bare HfN(100) following fluorine adsorption, 1.2 × 10¹⁴ cm⁻² F added, 0.81 nm² slab cell
functional: r2SCAN+rVV10
remark: from a provisional projection
F-Hf ICOHP (avg.), added F attached to 1 Hf: -6.76 eV
mean fluorine–hafnium bond order (ICOBI) for added fluorine bound to 1 Hf: 0.77